- hydroxylated m-HfO2(-111) with terminal and bridging OH coverages of 2.3 and 2.3 nm⁻², C atom (in C8H8O2Ru; bonded to H, 2 C and Ru; one of 4 alike) of the adsorbed product of the step Ru(chd)(CO)3 → Ru(chd)(CO)2* + CO (chd = 1,3-cyclohexadiene), adsorption density 0.76 nm⁻²: PBEsol ΔSCF on r2SCAN+rVV10 geometries (remark: not checked against measurements; the product may have lower forms) core-level C 1s binding-energy shift (relative to C bonded to H, 2 C and Ru in gaseous Ru(chd)(CO)3, 1.43, 1.51 and 2.22 Å from its heavy neighbours) -0.86 eV